Calculated properties

K5Na2Mg7H8F13 in P-4m2, carriers: holes by HSE06 with spin-orbit coupling where it matters, averaged at 300 K, over all directions → mean hole mass in HSE06 1.14 mₑ
Cs3KRe2N6 in C2/m by DFT-r2SCAN → shear modulus 15 GPa, Young's modulus 37 GPa
Ge3AsTe3 in R3m by rev-vdW-DF2 → density 6.00 g/cm³, energy above competing phases 22 meV/atom
CaZrSb in P4/nmm by DFT-r2SCAN → volume 26.8 Å³/atom